Simulation summary

transition-state theory on r2SCAN+rVV10 (no better than guessing on published processes) gives the initial uptake of MoCl5 with no inhibitor on bare Mo(110) versus β-Si3N4(0001) with 6.0 Si-H and 6.0 NH per nm² (P_prec = 10 Pa) (remark: this method missed its lab check on sticking probabilities; first steps on ideal surfaces, not a film's selectivity; this approach missed its lab check on selectivity; uptake on H-terminated Si3N4 is rough; uptake on Mo(110) may be too high) a log₁₀ of the Mo(110)-to-H-terminated Si₃N₄ uptake rate ratio at 400 °C of 8.8 and a log₁₀ of the Mo(110)-to-H-terminated Si₃N₄ uptake rate ratio at 550 °C of 7.9.